DFT results

Compound & Space group & Case & Theory & Distance from the Cr atom to its nearest neighbour, F (charge +1) [Å] & Displacement of the Cr atom from the lattice site (charge +1) [Å] & Distance from the Cr atom to its nearest neighbour, F (charge 0) [Å] & Displacement of the Cr atom from the lattice site (charge 0) [Å] & Distance from the Cr atom to its nearest neighbour, F (charge -1) [Å] & Displacement of the Cr atom from the lattice site (charge -1) [Å] \\
\hline
α-AlF3 & R-3c & Cr_Al & hybrid DFT (HSE06) & 1.80 & 0.00 & 1.88 & 0.00 & 1.97 & 0.00 \\